Simulation summary

## V(110) bonded to orthorhombic perovskite-type LaScO3(100)
r²SCAN+rVV10 results
remark: this method failed a lab check: a work of adhesion's change between two substrates
reversible work per unit area to separate the interface into two free surfaces: 2.46 J/m^2
effective work of adhesion min(W_sep, 2γ_metal): 2.46 J/m^2
contact angle: 99 deg

## Re(0001) bonded to C40-type TaSi2(11−21)
r²SCAN+rVV10 results
remark: this method failed its lab check
reversible work per unit area to separate the interface into two free surfaces: 4.91 J/m^2
effective work of adhesion min(W_sep, 2γ_metal): 4.91 J/m^2
contact angle: 58 deg

## Ni(001) on Ti-ended Ti2SC(0001) (211 MAX structure)
r²SCAN+rVV10 results
reversible work per unit area to separate the interface into two free surfaces: 4.92 J/m^2
effective work of adhesion min(W_sep, 2γ_metal): 4.92 J/m^2
contact angle: 46 deg
separation between the metal and substrate slabs: 2.09 Å

## Fm-3m LaN(100) on P3121 Te(10-10)
r²SCAN+rVV10 results
work per unit area to separate the interface into two free surfaces: 0.91 J/m^2
shortest distance across the interface: 2.14 Å
interface dipole Δ: -2.22 eV

## Immm Li2PdO2(001) on Pnma GeS(100)
r²SCAN+rVV10 results
work per unit area to separate the interface into two free surfaces: 0.49 J/m^2
shortest distance across the interface: 2.26 Å
interface dipole Δ: -1.10 eV

## trigonal SrZn2P2(0001) with a tetragonal Zr3GeO8(001) overlayer
r²SCAN+rVV10 results
work per unit area to separate the interface into two free surfaces: 0.48 J/m^2
shortest distance across the interface: 2.24 Å
interface dipole Δ: -0.59 eV

## CoAl(110) bonded to Pb-terminated tetragonal perovskite-type PbTiO3(100)
r²SCAN+rVV10 results
remark: the interface didn't stay intact; this method failed its lab check
reversible work per unit area to separate the interface into two free surfaces: 0.80 J/m^2
effective work of adhesion min(W_sep, 2γ_metal): 0.80 J/m^2
contact angle: 134 deg

## rhombohedral TlBiTe2(10-14) with a cubic BP(110) overlayer
r²SCAN+rVV10 results
work per unit area to separate the interface into two free surfaces: 0.87 J/m^2
shortest distance across the interface: 2.32 Å
interface dipole Δ: 1.63 eV

## hexagonal WS2(0001) with a L12 CuAu3(111) overlayer
r²SCAN+rVV10 results
remark: this method failed a lab check: work of separation
work per unit area to separate the interface into two free surfaces: 0.61 J/m^2

## Al(001) bonded to CrB-type VB(101)
r²SCAN+rVV10 results
reversible work per unit area to separate the interface into two free surfaces: 3.28 J/m^2
effective work of adhesion min(W_sep, 2γ_metal): 2.39 J/m^2
contact angle: 0 deg
separation between the metal and substrate slabs: 1.55 Å

## Rh(001) bonded to rock salt-type NaCl(110)
r²SCAN+rVV10 results
remark: this method failed a lab check: a work of adhesion's change between two substrates
reversible work per unit area to separate the interface into two free surfaces: 0.79 J/m^2
effective work of adhesion min(W_sep, 2γ_metal): 0.79 J/m^2
contact angle: 138 deg

## TiO2(100) [P4_2/mnm] with a δ-Ni2Si(001) overlayer
r²SCAN+rVV10 results
remark: this method failed a lab check: work of separation
work per unit area to separate the interface into two free surfaces: 1.27 J/m^2

## orthorhombic InS(010) with a tetragonal InGaP2(100) [zincblende (110)] overlayer
r²SCAN+rVV10 results
work per unit area to separate the interface into two free surfaces: 1.14 J/m^2
shortest distance across the interface: 2.29 Å
interface dipole Δ: -0.94 eV

## monoclinic Y2SiO5(10-1) with a 1T-PtTe2(0001) overlayer
r²SCAN+rVV10 results
remark: this method failed a lab check: work of separation
work per unit area to separate the interface into two free surfaces: 0.36 J/m^2

## rhombohedral ScBO3(10-14) with an orthorhombic GeSe(100) overlayer
r²SCAN+rVV10 results
work per unit area to separate the interface into two free surfaces: 0.44 J/m^2
shortest distance across the interface: 2.44 Å
interface dipole Δ: 0.06 eV

## tetragonal CuGaSe2(103) with a tetragonal Cu2CdGeSe4(103) overlayer
r²SCAN+rVV10 results
work per unit area to separate the interface into two free surfaces: 1.28 J/m^2
shortest distance across the interface: 2.36 Å
interface dipole Δ: -0.57 eV

## rhombohedral LiPb(01-12) with a δ-Ni2Si(100) overlayer
r²SCAN+rVV10 results
work per unit area to separate the interface into two free surfaces: 2.08 J/m^2
shortest distance across the interface: 2.42 Å
work function difference (Ni2Si minus LiPb): 0.76 eV

## Fm-3m TiN(100) on P213 PtAl(100)
r²SCAN+rVV10 results
work per unit area to separate the interface into two free surfaces: 1.62 J/m^2
shortest distance across the interface: 2.00 Å
work function difference (TiN minus PtAl): -1.62 eV

## bilayer SnI2
r²SCAN+rVV10 results
energy per unit area required to separate the layers: 0.185 J/m^2
shear stiffness: 8.8 GPa/nm
z_min(upper-layer nuclei) − z_max(lower-layer nuclei): 3.326 Å

## orthorhombic MgTi2O5(001) with an orthorhombic MoO3(100) overlayer
r²SCAN+rVV10 results
work per unit area to separate the interface into two free surfaces: 0.33 J/m^2
shortest distance across the interface: 2.13 Å
interface dipole Δ: 1.12 eV

## tetragonal MgF2(101) with an orthorhombic SrCaSn(100) overlayer
r²SCAN+rVV10 results
work per unit area to separate the interface into two free surfaces: 0.57 J/m^2
shortest distance across the interface: 2.31 Å
interface dipole Δ: -0.38 eV

## F-43m AlP(110) on Pnma Ca3SiO(100)
r²SCAN+rVV10 results
work per unit area to separate the interface into two free surfaces: 1.11 J/m^2
shortest distance across the interface: 2.33 Å
interface dipole Δ: 2.58 eV

## Bi(0001) bonded to Ta-terminated TaN(0001) (tungsten carbide type)
r²SCAN+rVV10 results
reversible work per unit area to separate the interface into two free surfaces: 1.71 J/m^2
effective work of adhesion min(W_sep, 2γ_metal): 0.62 J/m^2
contact angle: 0 deg
separation between the metal and substrate slabs: 2.59 Å

## cubic CdTe(110) with a tetragonal CuAl2(211) overlayer
r²SCAN+rVV10 results
remark: this method failed a lab check: work of separation
work per unit area to separate the interface into two free surfaces: 0.79 J/m^2